Calculated properties

amorphous-phase InGaZnO4, O atom (of a hydroxyl; neighbours Ga at 2.02 Å (which has 6 O), In at 2.23 Å (5 O), In at 2.48 Å (5 O); H at 0.981 Å; 0.98 Å from the defect) at interstitial H (charge +1; as a hydroxyl; nearest metals In at 2.3 Å, Ga at 2.4 Å, In at 2.5 Å, Ga at 2.6 Å and Ga at 2.9 Å) / r2SCAN with half a core hole (remark: such values missed their lab check; a learned potential made the glass) / defect-induced shift of the same atom's O K-edge onset 2.05 eV / O K-edge XAS spectral centroid relative to that of the same atom in the absence of the defect 1.53 eV